{"formula": "Ba₃Sr₄IClF₁₂", "sg": "P6̄", "xc": "r2SCAN meta-GGA", "formation enthalpy [eV per atom]": -3.93}
{"formula": "PdBi₂", "sg": "Pa3̄", "xc": "r2SCAN+rVV10", "formation enthalpy [eV per atom]": -0.20}
{"formula": "Ca₃AgAlAs₂Se₂", "sg": "Cc", "xc": "HSE06 hybrid DFT", "formation enthalpy [eV per atom]": -1.23}
{"formula": "Li₉Ag₃As₄", "sg": "I4̄2m", "xc": "r2SCAN+rVV10", "formation enthalpy [eV per atom]": -0.58}